Q: What does r2SCAN+rVV10 give for the (112̄0) rhombohedral CaNiO₃ surface in R3̄c, No. 167 (5.3 Å thick layer)?
A: The electron affinity is 5.8 eV.

Task: estimate the r2SCAN-L result for the (10-10) surface of Mg2RuGa in P63/mmc (11.2 Å film) (remark: doubtful: it includes the strain energy of another functional's geometry).
Answer: surface energy 1.5 J/m²

Q: What does DFT-PBEsol give for a substitutional copper impurity at the cadmium site (Cu_Cd) in wurtz-stannite Ag₂CdSiS₄ (1 out of 4)?
A: The substitution energy is 1.2 eV.

Task: estimate the r2SCAN+D3(BJ)+SOC result for Sr2PtPd3Si4 in C222.
Answer: density of states within about 0.4 eV of the Fermi level 0.450 states/eV per atom

Task: estimate the DFT (LDA) result for a substitutional lead impurity at the mercury site (Pb_Hg) in hexagonal HgO (1 out of 12).
Answer: computed widest gap near the Fermi level 0.938 eV and computed gap between filled and empty levels 0.938 eV
Measurements on undoped HgO (Pnma) find a band gap of 2.2 eV.

Task: estimate the hybrid DFT (HSE06) result for Cd8S5Te3 in Cm.
Answer: computed widest gap near the Fermi level 0.806 eV and computed gap between filled and empty levels 0.806 eV

Task: estimate the DFT (r2SCAN) result for trigonal V₄In₂CN in P3̄m1, No. 164.
Answer: lowest optical phonon at the zone centre (negative if imaginary) 68.81 cm⁻¹

Task: estimate the DFT (r2SCAN) result for orthorhombic In₄AlAs₂Sb₃ in Imm2, No. 44.
Answer: computed smallest direct gap 0.187 eV

Task: estimate the HISS result for the (100) orthorhombic Mg₂HgZn₂Te₅ surface in Imm2, No. 44 (6.7 Å thick layer).
Answer: computed smallest direct gap 2.824 eV

Q: What does DFT (r2SCAN) give for a neutral native nickel interstitial (Niᵢ) in tetragonal Ca₂Pd₃NiAs₄ in P4̄m2, No. 115 (30-atom supercell, elemental reference states)?
A: The formation energy is 1.0 eV.

Q: What does DFT (r2SCAN) give for rhombohedral InB₄N₄P in R3m, No. 160?
A: The density of states within about 0.4 eV of the Fermi level is 0.124 states/eV per atom.

Task: estimate the DFT-PBEsol result for monoclinic Rb₃As₂ in C2/c, No. 15.
Answer: lowest optical phonon at the zone centre (negative if imaginary) 45.73 cm⁻¹